When RbNaCe2S4 (space group Imma) is calculated with r²SCAN+rVV10 shifted to the HSE06 gap, the long-wavelength refractive index is 2.04, the ε_inf is 4.17, the index of refraction n for 589 nm light is 2.11, the long-wavelength refractive-index anisotropy is 0.007, the birefringence Δn at 589 nm is 0.009 and the direct absorption onset at α = 1 μm⁻¹ is 2.63 eV.